Task: estimate the harmonic transition-state theory on RPBE//rev-vdW-DF2 result for the reaction Ru(tmm)(CO)3* → Ru(CO)3* + tmm* on Al-terminated RuAl(100) (tmm: trimethylenemethane) (remark: DFT didn't follow the whole path).
Answer: log10 of the forward rate coefficient in s⁻¹ at 200 °C 9.8, log10 of the forward rate coefficient in s⁻¹ at 300 °C 10.4, log10 of the forward rate coefficient in s⁻¹ at 400 °C 10.8, log10 of the reverse reaction rate per site in s⁻¹ at unit coverages and 300 °C -15.6 and log10 of the reactive sticking coefficient at 300 °C -5.5

Q: What does r²SCAN-D4//ωB97X-D3(BJ) give for the gas-phase ion-pair formation e⁻ + SiMe3(O2CH) → SiMe2(O2CH)⁺ + CH3⁻ + e⁻ (remark: not checked against measurements)?
A: The thermochemical reaction threshold ΔE(0 K) is 9.59 eV.

Task: estimate the PBE0-D3(BJ) result for the gas-phase reaction InMe2(NMe2) → InMe2 + NMe2.
Answer: r(In-N), leaving ligand, reactant geometry 2.035 Å, sum of Wiberg-Mayer bond orders to the leaving ligand 0.92, relaxed bond force constant k_relaxed for the bond that dissociates 273 N/m, q_Bader(leaving ligand) in the reactant -0.56 e and vertical electronic dissociation energy (unrelaxed fragments) 270 kJ mol⁻¹

Q: What does DFT-r2SCAN give for antipolar o-ZrO2 (Pbca) with 3.12% Mg cation substitution compensated by 1.56% vacancies on the O sublattice (in-plane lattice fixed to the polar phase's (111) plane at +2% biaxial strain, most stable orientation of this phase, one Zr31MgO63 special quasirandom structure) (remark: not checked against measurements)?
A: The pseudocubic short-axis length is 5.100 Å, the intermediate pseudo-cubic cell parameter is 5.141 Å and the longest edge of the pseudocubic cell is 5.319 Å.

Q: What does DD-r²SCAN give for a complex of F on the C site and the F interstitial in 4H-SiC (ground-state structure at each charge state q) (remark: not checked against measurements)?
A: The lowest eigenvalue of the elastic dipole tensor in charge state 0 (positive for lattice expansion) is 14.6 eV, the P_2 (q = 0), elastic dipole tensor eigenvalue with P_1 ≤ P_2 ≤ P_3 (positive for expansion) is 15.6 eV and the elastic dipole tensor, max. principal value (q = 0, > 0 for expansion) is 21.5 eV.

Q: What does DFT-r2SCAN give for the Pt interstitial in α-Al2O3 (#167) (charge 0, atom: Al with 3 O at 1.73 to 1.83 Å and 1 Pt at 2.20 Å, 2.2 Å from the defect)?
A: The ground-state q_Bader(Al) is 2.42 e and the change in Al Bader charge relative to the perfect crystal is -0.09 e.

Q: What does DFT-r2SCAN give for an O atom (bonded to 1 In and 2 Zn; 3.94 Å from the defect) at interstitial H (charge -1; as a hydroxyl; nearest metals Zn at 2.3 Å, Zn at 2.3 Å, Zn at 2.5 Å, In at 2.7 Å and In at 3.1 Å) in amorphous mixed oxide of indium, gallium and zinc in the atomic proportions 4:2:3 (remark: such values missed their lab check; a learned potential made the glass; it may ionize in a larger cell; metals trap two of the electrons, and in HSE06 such forms are almost never as stable as charge +1)?
A: The ¹⁷O quadrupolar coupling constant C_Q is 4.28 MHz and the EFG asymmetry parameter η is 0.68.

Task: estimate the DFT-r2SCAN result for wurtzite GaN doped with 4.17% Dy on the cation sites (fully relaxed, single Ga46Dy2N48 SQS) (remark: not checked against measurements).
Answer: a lattice parameter 3.209 Å and lattice constant c 5.211 Å